First-principles data

Tl2MnTe2 (Ibam, No. 72) by r²SCAN+rVV10 => enthalpy of formation -0.4 eV per atom
MoTe2 (Pmn21) by r²SCAN+rVV10 => ρλ product along the least favorable axis 138 ×10⁻¹⁶ Ω m²
LaYS2 (R-3m, No. 166) by r²SCAN => ρλ product along the least favorable axis 13.3 ×10⁻¹⁶ Ω m²
Sr3Au2Ga9 (Immm, No. 71) by r²SCAN => Au 5d orbital occupancy per atom 9.6, barycentre of the filled part of the Au 5d band referenced to the Fermi energy -5.02 eV, Ga 4s orbital occupancy per atom 1.2, barycentre of the filled part of the Ga 4s band referenced to the Fermi energy -6.36 eV, Ga 4p orbital occupancy per atom 2.3, barycentre of the filled part of the Ga 4p band referenced to the Fermi energy -3.09 eV
PtCu5 (Cmmm, No. 65) by r²SCAN => average volume per atom 12 Å³/atom
SrCaRh2Si2 (P4mm, No. 99) by r²SCAN => Drude plasma frequency 3.70 eV, root-mean-square Fermi velocity 5.16 ×10⁵ m/s, product of resistivity and mean free path 19.0 ×10⁻¹⁶ Ω m², ωp,min 3.40 eV, ħω_p (max) 4.24 eV, best-axis ρλ 15.3 ×10⁻¹⁶ Ω m²
Na2Co5Mo4O16Cl4 (P-1) by r²SCAN+U => average volume per atom 15 Å³/atom
C14H28CoNa2O20 (P-1) by r²SCAN+U+rVV10 => Co atomic magnetic moment μ(Co) 2.62 μB
Sc2CoPt9 (P4/mmm, No. 123) by r²SCAN => mean net atomic charge of Sc from Bader analysis 1.72 e, mean net atomic charge of Co from Bader analysis 0.80 e, mean net atomic charge of Pt from Bader analysis -0.47 e
Tb2Ni3B6 (Cmmm, No. 65) by r²SCAN => real part of the dielectric constant at a wavelength of 633 nm -5.1, imaginary dielectric function ε2(633 nm) 18
Zn2Sn2Sb3As (C2, No. 5) by r²SCAN+rVV10 => mean net atomic charge of Zn from Bader analysis 0.39 e, mean net atomic charge of Sn from Bader analysis 0.47 e, mean net atomic charge of Sb from Bader analysis -0.35 e, mean net atomic charge of As from Bader analysis -0.67 e
Ca2LaRh2 (Immm, No. 71) by r²SCAN => electronic density of states at the Fermi level N(EF) 0.46 per eV per atom